Computed values

| Crystal | Symmetry | Method | Result |
|---|---|---|---|
| monoclinic C$_{18}$H$_{20}$N$_{6}$O$_{10}$ | C2 | r2SCAN+rVV10 | m*$_{DOS}$ (electrons) 6.7 m₀; effective conduction band density of states (300 K) 4.4e+20 cm^-3; energy offset of the second conduction band from the first 0.01 eV; effective mass of a hole (m*$_{h}$) 2.5 m₀; m$_{dh}$* 3.4 m₀; N$_{V}$ (300 K) 1.6e+20 cm^-3 |
| triclinic Bi$_{2}$Cl$_{7}$Na | P-1 | r2SCAN+rVV10 | m*$_{DOS}$ (electrons) 1.2 m₀; effective conduction band density of states (300 K) 3.3e+19 cm^-3; energy offset of the second conduction band from the first 0.53 eV; effective mass of a hole (m*$_{h}$) 3.1 m₀; m$_{dh}$* 3.9 m₀; N$_{V}$ (300 K) 1.9e+20 cm^-3 |
| monoclinic NiO$_{4}$Ta | P2/c | r2SCAN+U | m*$_{DOS}$ (electrons) 1.3 m₀; effective conduction band density of states (300 K) 3.7e+19 cm^-3; energy of the next same-spin conduction band above the lowest conduction band 0.36 eV; absolute energy difference between the majority- and minority-spin conduction band edges 1.90 eV; effective mass of a hole (m*$_{h}$) 2.8 m₀; m$_{dh}$* 2.6 m₀ |
| PbWO3(SeO3) | P-1 | DFT-r2SCAN | m*$_{DOS}$ (electrons) 3.3 m₀; effective conduction band density of states (300 K) 1.5e+20 cm^-3; energy offset of the second conduction band from the first 0.00 eV; effective mass of a hole (m*$_{h}$) 2.4 m₀; m$_{dh}$* 3.1 m₀; N$_{V}$ (300 K) 1.3e+20 cm^-3 |
| rhombohedral NpO$_{12}$Y$_{6}$ | R-3 | DFT-r2SCAN | m*$_{DOS}$ (electrons) 24 m₀; effective conduction band density of states (300 K) 2.9e+21 cm^-3; energy of the next same-spin conduction band above the lowest conduction band 0.00 eV; absolute energy difference between the majority- and minority-spin conduction band edges 0.09 eV; m$_{dh}$* 18 m₀; N$_{V}$ (300 K) 1.9e+21 cm^-3 |
| rhombohedral FeI$_{12}$La$_{6}$Na | R-3 | r2SCAN+rVV10 | m*$_{DOS}$ (electrons) 15 m₀; effective conduction band density of states (300 K) 1.5e+21 cm^-3; energy of the next same-spin conduction band above the lowest conduction band 0.00 eV; m$_{dh}$* 12 m₀; N$_{V}$ (300 K) 9.9e+20 cm^-3; valence-band separation E$_{v1}$ − E$_{v2}$ within the VBM spin channel 0.00 eV |
| monoclinic CdCl$_{2}$Cs$_{2}$O$_{6}$V$_{2}$ | Cm | DFT-r2SCAN | m*$_{DOS}$ (electrons) 15 m₀; effective conduction band density of states (300 K) 1.5e+21 cm^-3; energy offset of the second conduction band from the first 0.07 eV; effective mass of a hole (m*$_{h}$) 1.2 m₀; m$_{dh}$* 2.2 m₀; N$_{V}$ (300 K) 8.2e+19 cm^-3 |
| Rh(SO4)F | P-1 | DFT-r2SCAN | m*$_{DOS}$ (electrons) 5.7 m₀; effective conduction band density of states (300 K) 3.4e+20 cm^-3; energy offset of the second conduction band from the first 0.17 eV; effective mass of a hole (m*$_{h}$) 4.2 m₀; m$_{dh}$* 6.5 m₀; N$_{V}$ (300 K) 4.1e+20 cm^-3 |
| orthorhombic AgCeEuTe$_{3}$ | Cmcm | r2SCAN+rVV10 | m*$_{DOS}$ (electrons) 0.94 m₀; effective conduction band density of states (300 K) 2.3e+19 cm^-3; energy of the next same-spin conduction band above the lowest conduction band 0.00 eV; absolute energy difference between the majority- and minority-spin conduction band edges 0.23 eV; m$_{dh}$* 39 m₀; N$_{V}$ (300 K) 6e+21 cm^-3 |
| C9H8N2O | P21 | r2SCAN+rVV10 | m*$_{DOS}$ (electrons) 7.4 m₀; effective conduction band density of states (300 K) 5e+20 cm^-3; energy offset of the second conduction band from the first 0.00 eV; effective mass of a hole (m*$_{h}$) 5.4 m₀; m$_{dh}$* 7.0 m₀; N$_{V}$ (300 K) 4.7e+20 cm^-3 |
| RaPH | R3m | r2SCAN+rVV10 | m*$_{DOS}$ (electrons) 1.2 m₀; effective conduction band density of states (300 K) 3.2e+19 cm^-3; energy offset of the second conduction band from the first 3.00 eV; effective mass of a hole (m*$_{h}$) 0.58 m₀; m$_{dh}$* 1.1 m₀; N$_{V}$ (300 K) 2.7e+19 cm^-3 |
| orthorhombic CuLaRaS$_{3}$ | Cmcm | r2SCAN+rVV10 | m*$_{DOS}$ (electrons) 0.66 m₀; effective conduction band density of states (300 K) 1.3e+19 cm^-3; energy offset of the second conduction band from the first 0.50 eV; effective mass of a hole (m*$_{h}$) 1.7 m₀; m$_{dh}$* 1.8 m₀; N$_{V}$ (300 K) 5.9e+19 cm^-3 |